Relaxed structures from a DFT study of a neutral Sb atom on N's site in clean AlN(11-20)

They can include metastable forms, forms that only their symmetry keeps from distorting, and reference structures, such as a clean host or a free molecule. Many lattices were held, and may come from another functional. Learned potentials proposed many of the starting structures, and made any amorphous part.

A slab (64 Al, 16 H, 63 N and 1 Sb atoms), relaxed in r2SCAN+rVV10 with the first 32 atoms held:
144
Lattice="10.7519 0 0 0 9.9456 0 0 0 25" pbc="T T F"
H 1.041 1.994 6
H 6.417 1.994 6
H 4.335 4.48 6
H 9.71 4.48 6
H 1.041 6.966 6
H 6.417 6.966 6
H 4.335 9.453 6
H 9.71 9.453 6
H 4.064 2.213 6.469
H 9.44 2.213 6.469
H 1.312 4.699 6.469
H 6.688 4.699 6.469
H 4.064 7.186 6.469
H 9.44 7.186 6.469
H 1.312 9.672 6.469
H 6.688 9.672 6.469
Al 3.584 0 7.3
Al 8.96 0 7.3
N 3.584 1.898 7.3
N 8.96 1.898 7.3
Al 1.792 2.486 7.3
Al 7.168 2.486 7.3
N 1.792 4.385 7.3
N 7.168 4.385 7.3
Al 3.584 4.973 7.3
Al 8.96 4.973 7.3
N 3.584 6.871 7.3
N 8.96 6.871 7.3
Al 1.792 7.459 7.3
Al 7.168 7.459 7.3
N 1.792 9.357 7.3
N 7.168 9.357 7.3
Al 0.872 0.027 8.839
Al 6.247 0.027 8.839
Al 4.504 2.513 8.843
Al 9.88 2.513 8.841
Al 0.872 4.999 8.841
Al 6.247 4.998 8.844
Al 4.504 7.484 8.84
Al 9.881 7.485 8.839
N 0.911 1.915 8.864
N 6.286 1.915 8.864
N 4.465 4.401 8.868
N 9.841 4.4 8.865
N 0.91 6.886 8.862
N 6.286 6.886 8.862
N 4.466 9.373 8.863
N 9.842 9.373 8.862
Al 3.577 0.022 10.402
Al 8.953 0.021 10.401
N 3.591 1.919 10.392
N 8.966 1.918 10.386
Al 1.799 2.508 10.405
Al 7.175 2.508 10.406
N 1.786 4.404 10.388
N 7.159 4.404 10.395
Al 3.577 4.993 10.412
Al 8.951 4.994 10.405
N 3.59 6.889 10.386
N 8.965 6.89 10.384
Al 1.8 7.48 10.401
Al 7.175 7.48 10.4
N 1.787 9.377 10.384
N 7.162 9.377 10.382
Al 0.893 0.02 11.939
Al 6.268 0.022 11.936
Al 9.859 2.506 11.943
Al 0.891 4.993 11.943
N 0.899 6.89 11.946
N 6.273 6.888 11.945
Al 4.483 7.478 11.941
Al 9.86 7.479 11.938
N 4.477 9.377 11.948
N 9.855 9.376 11.945
N 0.899 1.918 11.951
N 6.275 1.919 11.953
Al 4.483 2.506 11.952
N 4.475 4.403 11.968
N 9.849 4.404 11.954
Al 6.266 4.992 11.955
Al 3.583 0.024 13.498
Al 8.957 0.018 13.494
N 3.588 1.923 13.508
N 8.958 1.914 13.491
Al 1.794 2.505 13.505
Al 7.168 2.507 13.507
N 1.789 4.402 13.495
N 7.155 4.403 13.518
Al 3.58 4.986 13.523
Al 8.947 4.991 13.504
N 3.587 6.882 13.492
N 8.958 6.887 13.485
Al 1.796 7.476 13.497
Al 7.169 7.475 13.492
N 1.796 9.374 13.487
N 7.167 9.373 13.481
Al 0.89 0.018 15.026
Al 6.271 0.026 15.018
Al 9.856 2.499 15.036
Al 0.87 4.988 15.028
N 0.901 6.887 15.038
N 6.278 6.879 15.036
Al 4.492 7.481 15.024
Al 9.861 7.475 15.024
N 4.479 9.376 15.04
N 9.85 9.376 15.041
N 0.902 1.915 15.05
N 6.282 1.923 15.056
Al 4.487 2.492 15.069
N 4.466 4.397 15.112
N 9.83 4.397 15.052
Al 6.265 4.986 15.081
Al 8.953 0.011 16.631
N 3.583 1.878 16.616
N 8.955 1.907 16.605
Al 1.802 2.481 16.649
N 1.767 4.378 16.579
Al 3.515 5.015 16.636
N 3.579 6.895 16.581
N 8.96 6.857 16.583
Al 1.789 7.467 16.633
Al 7.192 7.469 16.597
N 7.188 9.347 16.552
N 1.786 9.356 16.592
Al 3.569 9.92 16.627
Al 7.163 2.474 16.669
N 7.144 4.382 16.674
Al 8.956 4.965 16.657
Al 6.153 0.014 17.944
Al 10.006 7.554 17.946
Al 0.728 0.091 17.958
Al 10.015 2.59 17.968
Al 0.78 5.068 18.008
Al 4.614 7.532 17.997
N 6.283 1.782 18.118
N 0.89 1.857 18.128
Al 4.566 2.291 18.139
N 9.875 4.361 18.145
Al 6.265 5.131 18.14
N 0.889 6.849 18.115
N 6.305 6.918 18.102
N 4.475 9.325 18.131
N 9.843 9.321 18.12
Sb 4.044 4.498 19.363

A slab (64 Al, 16 H, 63 N and 1 Sb atoms), relaxed in r2SCAN+rVV10 with the first 32 atoms held:
144
Lattice="10.7519 0 0 0 9.9456 0 0 0 25" pbc="T T F"
H 1.041 1.994 6
H 6.417 1.994 6
H 4.335 4.48 6
H 9.71 4.48 6
H 1.041 6.966 6
H 6.417 6.966 6
H 4.335 9.453 6
H 9.71 9.453 6
H 4.064 2.213 6.469
H 9.44 2.213 6.469
H 1.312 4.699 6.469
H 6.688 4.699 6.469
H 4.064 7.186 6.469
H 9.44 7.186 6.469
H 1.312 9.672 6.469
H 6.688 9.672 6.469
Al 3.584 0 7.3
Al 8.96 0 7.3
N 3.584 1.898 7.3
N 8.96 1.898 7.3
Al 1.792 2.486 7.3
Al 7.168 2.486 7.3
N 1.792 4.385 7.3
N 7.168 4.385 7.3
Al 3.584 4.973 7.3
Al 8.96 4.973 7.3
N 3.584 6.871 7.3
N 8.96 6.871 7.3
Al 1.792 7.459 7.3
Al 7.168 7.459 7.3
N 1.792 9.357 7.3
N 7.168 9.357 7.3
Al 0.87 0.027 8.837
Al 6.249 0.027 8.842
Al 4.506 2.512 8.841
Al 9.878 2.512 8.846
Al 0.869 4.999 8.836
Al 6.25 4.997 8.843
Al 4.506 7.486 8.837
Al 9.878 7.485 8.843
N 0.909 1.914 8.862
N 6.29 1.915 8.87
N 4.468 4.399 8.86
N 9.839 4.401 8.868
N 0.907 6.886 8.859
N 6.288 6.886 8.866
N 4.468 9.374 8.862
N 9.839 9.374 8.866
Al 3.578 0.022 10.401
Al 8.951 0.021 10.409
N 3.592 1.918 10.387
N 8.969 1.917 10.399
Al 1.799 2.508 10.401
Al 7.178 2.505 10.416
N 1.786 4.404 10.376
N 7.164 4.401 10.39
Al 3.577 4.993 10.396
Al 8.952 4.992 10.413
N 3.59 6.89 10.38
N 8.964 6.89 10.392
Al 1.798 7.481 10.395
Al 7.175 7.479 10.408
N 1.787 9.377 10.379
N 7.161 9.376 10.39
Al 0.888 0.023 11.929
Al 6.272 0.025 11.948
N 0.898 1.918 11.946
Al 4.49 2.505 11.944
N 4.485 4.402 11.937
Al 0.885 4.993 11.925
Al 6.276 4.982 11.946
N 0.892 6.889 11.934
Al 4.488 7.48 11.931
N 4.482 9.377 11.947
N 6.285 1.922 11.973
Al 9.858 2.507 11.962
N 9.845 4.404 11.967
N 6.278 6.881 11.959
Al 9.854 7.476 11.951
N 9.848 9.377 11.959
N 1.801 4.398 13.449
Al 3.578 0.026 13.493
Al 8.953 0.023 13.514
N 3.597 1.918 13.495
N 8.968 1.922 13.526
Al 1.801 2.505 13.495
N 7.161 4.399 13.525
Al 3.575 4.99 13.472
Al 8.963 4.979 13.54
N 3.582 6.889 13.47
N 8.96 6.876 13.512
Al 1.79 7.485 13.474
Al 7.181 7.48 13.502
N 1.788 9.379 13.47
N 7.175 9.359 13.485
Al 7.172 2.485 13.558
Al 0.874 0.034 15.002
N 0.913 1.925 15.045
Al 4.535 2.5 15.035
N 4.464 4.401 15.013
Al 0.94 4.981 14.995
Al 6.196 5.076 14.99
N 0.891 6.88 15.012
Al 4.466 7.495 15.01
Al 9.863 7.492 15.037
Al 6.252 9.868 15.035
N 6.295 1.801 15.074
Al 9.855 2.479 15.096
N 9.903 4.399 15.073
N 6.275 6.961 15.073
N 4.443 9.377 15.056
N 9.841 9.366 15.051
N 1.847 4.39 16.518
N 3.561 6.841 16.519
N 1.775 9.37 16.52
Al 3.522 0.106 16.605
N 3.641 1.99 16.601
Al 1.846 2.514 16.624
Al 3.601 4.952 16.619
Al 1.802 7.479 16.555
N 9.037 1.773 16.689
Al 9.364 5.102 16.742
N 9.029 6.963 16.689
N 7.15 9.375 16.68
Al 9.026 9.825 16.721
Al 7.143 1.835 16.804
Al 7.14 7.414 16.75
Sb 7.139 4.29 17.244
Al 4.292 7.693 17.941
Al 0.833 0.102 17.967
Al 4.69 2.629 18.041
Al 10.117 2.584 17.999
Al 10.163 7.56 18.046
N 1.002 1.861 18.128
Al 1.064 5.055 18.05
N 1.058 6.854 18.126
N 10.18 4.364 18.221
N 9.966 9.309 18.226
N 4.143 9.411 18.183
Al 5.933 9.723 18.163
N 6.129 1.55 18.329
N 6.01 7.248 18.341
N 4.166 4.416 18.358
Al 5.614 5.485 18.656

A slab (64 Al, 16 H, 63 N and 1 Sb atoms), relaxed in r2SCAN+rVV10 with the first 32 atoms held:
144
Lattice="10.7519 0 0 0 9.9456 0 0 0 25" pbc="T T F"
H 1.041 1.994 6
H 6.417 1.994 6
H 4.335 4.48 6
H 9.71 4.48 6
H 1.041 6.966 6
H 6.417 6.966 6
H 4.335 9.453 6
H 9.71 9.453 6
H 4.064 2.213 6.469
H 9.44 2.213 6.469
H 1.312 4.699 6.469
H 6.688 4.699 6.469
H 4.064 7.186 6.469
H 9.44 7.186 6.469
H 1.312 9.672 6.469
H 6.688 9.672 6.469
Al 3.584 0 7.3
Al 8.96 0 7.3
N 3.584 1.898 7.3
N 8.96 1.898 7.3
Al 1.792 2.486 7.3
Al 7.168 2.486 7.3
N 1.792 4.385 7.3
N 7.168 4.385 7.3
Al 3.584 4.973 7.3
Al 8.96 4.973 7.3
N 3.584 6.871 7.3
N 8.96 6.871 7.3
Al 1.792 7.459 7.3
Al 7.168 7.459 7.3
N 1.792 9.357 7.3
N 7.168 9.357 7.3
Al 0.875 0.025 8.848
Al 6.252 0.026 8.844
Al 4.508 2.505 8.843
Al 9.879 2.51 8.847
N 4.475 4.391 8.834
Al 0.865 4.999 8.834
Al 6.25 4.997 8.841
Al 4.507 7.49 8.835
Al 9.88 7.486 8.844
N 0.912 1.913 8.869
N 6.291 1.913 8.871
N 9.836 4.4 8.863
N 0.911 6.888 8.868
N 6.288 6.887 8.867
N 4.467 9.375 8.863
N 9.843 9.374 8.868
Al 3.579 4.986 10.342
Al 3.583 0.027 10.407
Al 8.955 0.02 10.412
N 3.595 1.917 10.394
N 8.967 1.914 10.397
Al 1.802 2.502 10.414
Al 7.175 2.509 10.417
N 1.786 4.404 10.374
N 7.154 4.403 10.391
Al 8.938 4.991 10.401
N 3.595 6.884 10.381
N 8.968 6.89 10.395
Al 1.804 7.481 10.412
Al 7.177 7.476 10.41
N 1.792 9.377 10.403
N 7.164 9.375 10.392
N 4.462 4.399 11.878
N 9.849 4.389 11.924
Al 0.85 4.986 11.908
Al 4.51 7.495 11.92
Al 9.866 7.484 11.95
N 4.504 9.364 11.934
Al 0.893 0.025 11.961
Al 6.284 0.032 11.954
N 0.908 1.915 11.968
N 6.282 1.931 11.977
Al 4.473 2.483 11.982
Al 9.867 2.496 11.956
Al 6.276 4.973 11.972
N 0.9 6.885 11.958
N 6.288 6.873 11.968
N 9.857 9.378 11.961
Al 3.406 5.135 13.228
Al 8.986 0.024 13.529
N 3.562 1.756 13.473
N 8.996 1.918 13.526
Al 1.82 2.488 13.535
Al 7.183 2.481 13.549
N 1.699 4.403 13.461
N 7.279 4.396 13.484
Al 9.056 4.975 13.508
N 9.007 6.877 13.519
N 3.557 7.002 13.469
Al 1.744 7.491 13.539
Al 7.22 7.492 13.485
N 1.739 9.362 13.536
N 7.206 9.359 13.475
Al 3.555 9.825 13.489
Al 0.895 0.031 15.102
N 6.369 1.74 15.076
N 0.943 1.937 15.119
Al 4.486 1.884 15.115
Al 9.889 2.507 15.082
N 9.885 4.408 15.118
Al 0.948 4.971 15.131
Al 6.642 5.138 15.068
N 0.933 6.875 15.127
N 6.379 7.011 15.09
Al 4.481 7.369 15.126
Al 9.878 7.463 15.088
N 4.463 9.381 15.13
N 9.85 9.37 15.099
Al 6.347 9.81 15.078
Sb 4.402 4.328 15.233
N 8.984 1.9 16.641
Al 7.195 2.479 16.64
Al 8.958 0.013 16.695
N 7.261 4.375 16.67
Al 9.001 4.96 16.749
N 8.991 6.86 16.665
Al 7.222 7.472 16.743
N 1.738 9.348 16.698
N 7.194 9.344 16.705
N 3.542 1.741 16.786
Al 1.81 2.472 16.766
N 1.687 4.386 16.848
N 3.539 6.986 16.842
Al 1.744 7.479 16.758
Al 3.542 9.825 16.83
Al 3.352 5.139 17.266
Al 6.145 0.167 18.024
Al 4.617 2.601 18.038
Al 6.083 5.012 17.984
Al 0.698 0.109 18.06
N 6.283 1.936 18.141
Al 9.979 2.578 18.052
Al 4.717 7.601 18.129
Al 9.979 7.579 18.056
N 0.86 1.865 18.237
Al 0.608 5.077 18.163
N 6.296 6.779 18.171
N 9.815 9.341 18.215
N 9.759 4.333 18.306
N 0.849 6.842 18.261
N 4.551 9.35 18.303
N 4.455 4.342 18.506

A slab (64 Al, 16 H, 63 N and 1 Sb atoms), relaxed in r2SCAN+rVV10 with the first 32 atoms held:
144
Lattice="10.7519 0 0 0 9.9456 0 0 0 25" pbc="T T F"
H 1.041 1.994 6
H 6.417 1.994 6
H 4.335 4.48 6
H 9.71 4.48 6
H 1.041 6.966 6
H 6.417 6.966 6
H 4.335 9.453 6
H 9.71 9.453 6
H 4.064 2.213 6.469
H 9.44 2.213 6.469
H 1.312 4.699 6.469
H 6.688 4.699 6.469
H 4.064 7.186 6.469
H 9.44 7.186 6.469
H 1.312 9.672 6.469
H 6.688 9.672 6.469
Al 3.584 0 7.3
Al 8.96 0 7.3
N 3.584 1.898 7.3
N 8.96 1.898 7.3
Al 1.792 2.486 7.3
Al 7.168 2.486 7.3
N 1.792 4.385 7.3
N 7.168 4.385 7.3
Al 3.584 4.973 7.3
Al 8.96 4.973 7.3
N 3.584 6.871 7.3
N 8.96 6.871 7.3
Al 1.792 7.459 7.3
Al 7.168 7.459 7.3
N 1.792 9.357 7.3
N 7.168 9.357 7.3
Al 0.872 0.026 8.847
Al 6.252 0.032 8.84
Al 4.506 2.505 8.849
Al 0.856 4.996 8.837
Al 6.242 4.997 8.787
Al 4.503 7.49 8.847
Al 9.88 7.482 8.848
N 0.909 1.912 8.871
N 6.291 1.913 8.867
Al 9.876 2.515 8.855
N 4.464 4.399 8.855
N 9.832 4.401 8.87
N 0.911 6.888 8.871
N 6.285 6.883 8.861
N 4.467 9.376 8.875
N 9.841 9.374 8.869
N 7.146 4.401 10.307
Al 3.572 0.028 10.417
Al 8.967 0.033 10.419
N 3.595 1.916 10.401
N 8.973 1.934 10.425
Al 1.803 2.498 10.418
Al 7.161 2.486 10.441
N 1.778 4.39 10.36
Al 3.529 4.987 10.366
Al 8.958 4.973 10.441
N 3.586 6.885 10.391
N 8.979 6.875 10.411
Al 1.801 7.486 10.411
Al 7.202 7.497 10.379
N 1.785 9.38 10.398
N 7.189 9.363 10.364
Al 6.086 5.143 11.66
N 6.246 1.745 11.919
N 4.384 4.404 11.912
Al 0.99 4.981 11.949
N 6.243 7.01 11.922
Al 9.907 7.491 11.938
N 9.887 9.36 11.941
Al 6.236 9.822 11.917
Al 0.916 0.026 11.973
N 0.934 1.919 11.989
Al 4.507 2.488 11.971
Al 9.877 2.488 12.004
N 9.974 4.402 11.953
N 0.943 6.883 11.981
Al 4.427 7.495 11.975
N 4.418 9.363 11.987
N 9.066 1.744 13.547
N 1.785 9.375 13.547
Al 3.577 0.033 13.559
N 3.619 1.935 13.555
Al 7.176 1.855 13.568
Al 1.817 2.507 13.559
Sb 7.153 4.28 13.597
N 1.822 4.407 13.555
Al 3.627 4.972 13.574
Al 9.365 5.136 13.566
N 3.602 6.873 13.556
N 9.066 7.004 13.553
Al 7.174 7.378 13.573
Al 1.805 7.471 13.56
N 7.17 9.39 13.557
Al 9.052 9.819 13.558
Al 0.915 0.025 15.114
N 0.939 1.92 15.124
Al 4.511 2.486 15.134
Al 9.876 2.488 15.084
N 0.95 6.882 15.138
Al 4.42 7.495 15.13
N 4.406 9.362 15.128
N 6.247 1.734 15.215
N 4.368 4.405 15.244
N 9.975 4.405 15.178
Al 0.998 4.977 15.16
N 6.241 7.022 15.227
Al 9.909 7.488 15.159
N 9.882 9.36 15.173
Al 6.231 9.806 15.187
Al 6.066 5.157 15.508
Al 3.566 0.017 16.742
Al 8.957 0.02 16.739
N 3.59 1.904 16.713
N 8.96 1.918 16.668
Al 1.808 2.484 16.742
Al 7.163 2.472 16.741
Al 8.941 4.958 16.736
N 3.579 6.865 16.728
N 8.965 6.858 16.697
N 1.792 9.361 16.698
N 1.786 4.375 16.763
Al 3.53 4.971 16.847
Al 1.806 7.47 16.753
Al 7.201 7.479 16.823
N 7.192 9.346 16.759
N 7.138 4.387 16.873
Al 10.009 2.596 18.044
Al 0.732 0.102 18.055
Al 6.117 0.121 18.08
Al 4.636 2.587 18.085
Al 0.707 5.079 18.081
Al 4.64 7.571 18.07
Al 10.01 7.565 18.065
N 0.885 1.866 18.22
N 0.89 6.847 18.235
N 4.484 9.338 18.221
N 9.85 9.332 18.233
N 6.276 1.882 18.265
N 4.463 4.354 18.324
N 9.833 4.357 18.25
Al 6.122 5.053 18.264
N 6.264 6.836 18.29

A slab (64 Al, 16 H, 63 N and 1 Sb atoms), relaxed in r2SCAN+rVV10 with the first 32 atoms held:
144
Lattice="10.7519 0 0 0 9.9456 0 0 0 25" pbc="T T F"
H 1.041 1.994 6
H 6.417 1.994 6
H 4.335 4.48 6
H 9.71 4.48 6
H 1.041 6.966 6
H 6.417 6.966 6
H 4.335 9.453 6
H 9.71 9.453 6
H 4.064 2.213 6.469
H 9.44 2.213 6.469
H 1.312 4.699 6.469
H 6.688 4.699 6.469
H 4.064 7.186 6.469
H 9.44 7.186 6.469
H 1.312 9.672 6.469
H 6.688 9.672 6.469
Al 3.584 0 7.3
Al 8.96 0 7.3
N 3.584 1.898 7.3
N 8.96 1.898 7.3
Al 1.792 2.486 7.3
Al 7.168 2.486 7.3
N 1.792 4.385 7.3
N 7.168 4.385 7.3
Al 3.584 4.973 7.3
Al 8.96 4.973 7.3
N 3.584 6.871 7.3
N 8.96 6.871 7.3
Al 1.792 7.459 7.3
Al 7.168 7.459 7.3
N 1.792 9.357 7.3
N 7.168 9.357 7.3
Al 0.869 0.033 8.849
N 4.458 4.394 8.813
N 9.841 4.386 8.84
Al 0.83 4.994 8.808
Al 4.533 7.501 8.816
Al 9.884 7.493 8.844
N 4.494 9.36 8.842
Al 6.264 0.039 8.852
N 0.918 1.913 8.875
N 6.298 1.932 8.894
Al 4.491 2.485 8.877
Al 9.885 2.501 8.852
Al 6.266 4.976 8.876
N 0.909 6.883 8.867
N 6.303 6.871 8.884
N 9.841 9.377 8.871
Al 3.399 5.142 10.149
Al 8.979 0.028 10.432
N 3.563 1.745 10.356
N 9.003 1.919 10.425
Al 1.825 2.488 10.43
N 1.696 4.404 10.352
N 7.288 4.402 10.389
Al 9.055 4.982 10.409
N 9.013 6.884 10.416
N 3.56 7.009 10.36
Al 1.745 7.497 10.435
Al 7.227 7.494 10.393
N 1.729 9.364 10.423
N 7.198 9.361 10.374
Al 3.546 9.823 10.379
Al 7.193 2.487 10.462
Al 0.89 0.034 12.002
N 6.383 1.742 12.003
N 0.934 1.936 12.013
Al 4.492 1.856 12.008
Al 9.884 2.509 11.999
N 9.886 4.41 12.014
Al 0.94 4.976 12.016
Al 6.681 5.142 12.002
N 0.92 6.878 12.015
N 6.385 7.011 12.007
Al 4.492 7.38 12.015
Al 9.873 7.474 12.001
N 4.481 9.392 12.016
N 9.849 9.377 12.005
Al 6.366 9.817 11.998
Sb 4.477 4.278 12.067
Al 8.982 0.026 13.582
N 8.995 1.918 13.566
Al 1.816 2.487 13.603
Al 7.185 2.489 13.55
N 7.292 4.403 13.617
Al 9.056 4.981 13.623
N 9.007 6.883 13.58
Al 1.737 7.495 13.601
Al 7.219 7.491 13.627
N 1.732 9.362 13.576
N 7.201 9.36 13.617
N 3.552 1.741 13.659
N 1.694 4.404 13.681
N 3.551 7.012 13.669
Al 3.548 9.82 13.659
Al 3.388 5.151 13.977
Al 0.887 0.026 15.142
Al 6.277 0.033 15.131
N 6.282 1.938 15.121
Al 4.466 2.487 15.134
Al 9.865 2.495 15.133
Al 6.263 4.97 15.122
N 6.289 6.873 15.143
Al 9.865 7.484 15.145
N 9.848 9.38 15.15
N 0.91 1.918 15.165
N 9.837 4.39 15.209
Al 0.837 4.984 15.221
N 0.903 6.885 15.18
Al 4.51 7.497 15.206
N 4.495 9.366 15.21
N 4.445 4.405 15.323
Al 8.941 0.008 16.741
N 3.585 1.906 16.739
N 8.954 1.9 16.696
Al 7.176 2.498 16.73
N 7.149 4.388 16.715
N 8.956 6.872 16.706
Al 7.177 7.459 16.747
N 1.793 9.362 16.715
N 7.165 9.357 16.7
Al 3.574 0.016 16.785
Al 1.801 2.489 16.771
N 1.779 4.392 16.776
Al 8.921 4.975 16.773
N 3.582 6.871 16.765
Al 1.801 7.467 16.777
Al 3.562 4.973 16.902
Al 0.724 0.106 18.07
Al 6.122 0.106 18.066
Al 4.648 2.591 18.098
Al 9.995 2.589 18.069
Al 0.703 5.08 18.121
Al 6.113 5.071 18.093
Al 4.647 7.576 18.112
Al 9.997 7.569 18.073
N 0.878 1.871 18.249
N 6.286 1.872 18.222
N 6.278 6.844 18.241
N 9.841 9.336 18.234
N 9.821 4.356 18.27
N 0.877 6.849 18.262
N 4.486 9.343 18.274
N 4.488 4.351 18.366
